Calculated properties

| formula | symmetry | experiment | theory | E<sub>f</sub> [eV per atom] |
|---|---|---|---|---|
| STeTh | No. 189 | - | r2SCAN+rVV10 | -1.90 |
| NaCuNb2O6 | C2/m | - | r2SCAN meta-GGA | -2.43 |
| Br<sub>4</sub>FNa<sub>2</sub>Sc | No. 87 | - | r2SCAN+rVV10 | -2.23 |
| NiSe<sub>2</sub> | No. 10 | NiSe2 (Pa-3): formation enthalpy = -0.376 eV/atom (298 K) | r2SCAN+rVV10 | -0.32 |
| Al<sub>5</sub>C<sub>5</sub>Y<sub>2</sub> | No. 160 | - | r2SCAN meta-GGA | -0.41 |
| BaO<sub>3</sub>Pb | No. 62 | - | r2SCAN meta-GGA | -1.92 |
| NdRh2In7 | P4/mmm | - | r2SCAN meta-GGA | -0.54 |
| BaCaH<sub>6</sub>Li<sub>2</sub> | No. 8 | - | r2SCAN meta-GGA | -0.57 |